Simulation summary

[r2SCAN+rVV10] Tl₈SeI₃Cl₃ (space group R-3m): mean Bader charge on thallium atoms = 0.61 e, mean Bader charge on selenium atoms = -0.93 e, mean Bader charge on iodine atoms = -0.59 e, mean Bader charge on chlorine atoms = -0.73 e
[DFT-r2SCAN] Sr2ZnIn (space group P4/mmm): mean Bader charge on strontium atoms = 1.27 e, mean Bader charge on zinc atoms = -1.04 e, mean Bader charge on indium atoms = -1.49 e
[r2SCAN+rVV10] C₈H₁₇ClF₂N₃O₂P (space group P-1): mean Bader charge on fluorine atoms = -0.67 e
[r2SCAN+rVV10] Si₅H₈Cl₄ (space group I-4): mean Bader charge on silicon atoms = 1.68 e, mean Bader charge on hydrogen atoms = -0.66 e, mean Bader charge on chlorine atoms = -0.78 e
[DFT-r2SCAN] Au₃In₂Sb (space group Cmcm): mean Bader charge on gold atoms = -0.64 e, mean Bader charge on indium atoms = 0.75 e, mean Bader charge on antimony atoms = 0.44 e
[r2SCAN+rVV10] Sr₂Ca₃Bi₄ (space group P2₁/c): mean Bader charge on strontium atoms = 1.37 e, mean Bader charge on calcium atoms = 1.37 e, mean Bader charge on bismuth atoms = -1.71 e
[r2SCAN+rVV10] Rb₈AuI₄Cl₃ (space group R-3m): mean Bader charge on rubidium atoms = 0.83 e, mean Bader charge on gold atoms = -0.79 e, mean Bader charge on iodine atoms = -0.81 e, mean Bader charge on chlorine atoms = -0.86 e
[DFT-r2SCAN] Mg6Sb2N (space group Fm-3m): mean Bader charge on magnesium atoms = 1.35 e, mean Bader charge on antimony atoms = -2.76 e, mean Bader charge on nitrogen atoms = -2.58 e
[DFT-r2SCAN] La2(CN2)3 (space group C2/m): mean Bader charge on lanthanum atoms = 2.18 e, mean Bader charge on carbon atoms = 1.76 e, mean Bader charge on nitrogen atoms = -1.60 e
[DFT-r2SCAN] Ca3Pd4Ga7 (space group C2/m): mean Bader charge on calcium atoms = 1.39 e, mean Bader charge on palladium atoms = -1.03 e, mean Bader charge on gallium atoms = -0.01 e
[DFT-r2SCAN] GeSiON₂ (space group Cm): mean Bader charge on germanium atoms = 2.29 e, mean Bader charge on silicon atoms = 3.25 e, mean Bader charge on oxygen atoms = -1.50 e, mean Bader charge on nitrogen atoms = -2.02 e
[DFT-r2SCAN] Y₂Ir₂In₃ (space group C2/m): mean Bader charge on yttrium atoms = 1.70 e, mean Bader charge on iridium atoms = -1.80 e, mean Bader charge on indium atoms = 0.06 e